DFT results

Task: estimate the r2SCAN + T-matrix result for an Au-for-Si substitution in 4H-SiC (polytype 4H, site Si(h), charge state 0, 3 unpaired e⁻) (remark: not checked against measurements; leaves out scattering by the defect's spin or reorientation).
Answer: lowest phonon resonance frequency (sharp or broad resonance) in the scattering phase shifts 2.9 THz

Task: estimate the PBEsol (partly with r2SCAN force constants) + T-matrix result for a Cr-for-Al substitution in w-AlN (neutral defect with 3 unpaired electrons) (remark: not checked against measurements; leaves out scattering by the defect's spin or reorientation; from a small supercell, whose images affect the defect strongly; the force constants are rough; sensitive to a small gap between the defect's levels).
Answer: lowest phonon resonance frequency (sharp or broad resonance) in the scattering phase shifts 3.8 THz

Task: estimate the HSE06 (partly with r2SCAN force constants) + T-matrix result for S on O's site in wurtzite ZnO (space group P63mc) (neutral) (remark: not checked against measurements).
Answer: lowest phonon resonance frequency (sharp or broad resonance) in the scattering phase shifts 2.8 THz

Task: estimate the r2SCAN + T-matrix result for Fe on Si's site in beta-Si3N4 (space group P63/m) (charge -2, 4 unpaired electrons) (remark: not checked against measurements; the defect's scattering is probably a little low; a charged defect's resonance can depend on the cell's size; leaves out scattering by the defect's spin or reorientation; this method makes the pure crystal's conductivity far too high).
Answer: lowest phonon resonance frequency (sharp or broad resonance) in the scattering phase shifts 3.2 THz

Task: estimate the HSE06 (partly with r2SCAN force constants) + T-matrix result for an interstitial Ti atom in zinc-blende GaAs (space group F4̄3m) (defect charge +1, spin magnetic moment 3 μ_B) (remark: not checked against measurements; the defect's scattering is probably a little low; a charged defect's resonance can depend on the cell's size; leaves out scattering by the defect's spin or reorientation).
Answer: lowest phonon resonance frequency (sharp or broad resonance) in the scattering phase shifts 3.7 THz

Task: estimate the r2SCAN + T-matrix result for a P-for-Be substitution in α-BeO (net charge +3 e) (remark: not checked against measurements; the defect's scattering is probably a little low; a charged defect's resonance can depend on the cell's size).
Answer: lowest phonon resonance frequency (sharp or broad resonance) in the scattering phase shifts 7.9 THz

Q: What does PBEsol (partly with r2SCAN force constants) + T-matrix give for an As-for-O substitution in β-Ga₂O₃ (O site (CN = 3, incl. 2 Ga_tet), net charge -1, relaxed geometry with off-site As) (remark: not checked against measurements; the defect's scattering is probably a little low; a charged defect's resonance can depend on the cell's size)?
A: The lowest phonon resonance frequency (sharp or broad resonance) in the scattering phase shifts is 2.4 THz.

Task: estimate the PBEsol (partly with r2SCAN force constants) + T-matrix result for a B-for-As substitution in B3 AlAs (neutral defect with 2 unpaired electrons) (remark: not checked against measurements; leaves out scattering by the defect's spin or reorientation; rough, as its electronic state depends on the k-points; sensitive to a small gap between the defect's levels).
Answer: lowest phonon resonance frequency (sharp or broad resonance) in the scattering phase shifts 4.0 THz